First-principles data

Compound	System	Functional	Remark	Result
gas-phase dissociative ionization e⁻ + SiMe2(SiH3) → SiMe2⁺ + SiH3 + 2 e⁻	-	ωB97M-V//ωB97X-D3(BJ)	not checked against measurements	reaction threshold energy from thermochemistry at 0 K 9.90 eV
amorphous In-Zn oxide (In:Zn = 1:1)	O atom (of a hydroxyl; neighbours Zn at 2.13 Å (which has 4 O), In at 2.19 Å (6 O), In at 2.20 Å (6 O); H at 1.010 Å; 1.01 Å from the defect) at interstitial H (charge +1; as a hydroxyl; nearest metals Zn at 2.4 Å, Zn at 2.6 Å, In at 2.6 Å, In at 2.8 Å and In at 3.0 Å), 1 eV broadening, energy scale calibrated to ZnO's measured peak	r2SCAN with a full core hole	not checked against measurements; a learned potential made the glass	O K-edge absorption intensity at the top of peak 1 of 3 (as a cross section) 0.71 Mb; O K-edge XANES peak height (absolute cross section, 2nd of 3 peaks) 0.87 Mb; O K-edge XANES intensity at the top of peak 3 of 3 (as a cross section) 1.22 Mb
BN(a) → B(a) + N(a) dissociation step on the Al/Rh-terminated RhAl(110) facet	-	RPBE//rev-vdW-DF2	-	energy barrier for the surface reaction from the adsorbed initial state 1.83 eV
elementary step SiHCH3* + * → CH3* + SiH* on Mo(110)	-	RPBE//rev-vdW-DF2	-	energy barrier for the surface reaction from the adsorbed initial state 1.27 eV
gaseous Si2H5(NiPr2)	name: (diisopropylamino)disilane	binary-encounter-Bethe (BEB) theory on Hartree-Fock orbitals with an ωB97M-V threshold	-	peak value of the total electron ionisation cross-section Q_ion 25.8 Å²
non-crystalline In–Ga–Zn oxide with [In]:[Ga]:[Zn] = 4:1:1	In atom (bonded to 6 O; 2.63 Å from the defect) at interstitial H (charge -1; as a hydroxyl; nearest metals Ga at 2.5 Å, In at 2.6 Å, In at 2.7 Å, Ga at 2.8 Å and In at 3.1 Å)	DFT-r2SCAN	such values missed their lab check, which had only other elements; a learned potential made the glass; metals trap two of the electrons, and in HSE06 such forms are almost never as stable as charge +1; includes a lasting rearrangement of the glass	¹¹⁵In C_Q 136 MHz; ηQ 0.80
reaction Ru(chd)(CO)3(g) + SiH3CH3(g) → RuSi(s) + chd(g) + 1/6 C6H6(g) + 3 CO(g) + 5/2 H2(g)	chd: 1,3-cyclohexadiene	RPBE//rev-vdW-DF2	this method missed its lab check, putting depositions too far uphill	ΔEel for the reaction 2.06 eV; thermodynamic driving force as ΔG of reaction at 200 °C, each gas at 1 bar -1.23 eV; thermodynamic driving force as ΔG of reaction at 300 °C, each gas at 1 bar -1.83 eV; thermodynamic driving force as ΔG of reaction at 400 °C, each gas at 1 bar -2.43 eV
the reaction Rh(C2H4)2(Cp)* → Rh(C2H4)(Cp)* + C2H4* on Rh(111) precovered with 10.2 O per nm²	1.57 nm² cell	harmonic transition-state theory on RPBE//rev-vdW-DF2	any barrier to entering the layer is left out; may be too fast, as any rise to the separated fragments isn't counted	log10 of the reactive uptake coefficient at 300 °C, excluding site blocking by the layer -13.1